Q: What does DFT-r2SCAN give for La₃Cr₂N₆ in I4/mmm?
A: The formation energy is -1.2 eV per atom.

Q: What does r²SCAN+rVV10 give for KSbSe₂ in C2/c?
A: The formation energy is -0.8 eV per atom.